Computed values

When Al₄CuNi₃ [P4/mmm] is calculated with r2SCAN meta-GGA, the imaginary part of the interband dielectric function at 3 eV is 10 and the imaginary part of the interband dielectric function at 5 eV is 9.3.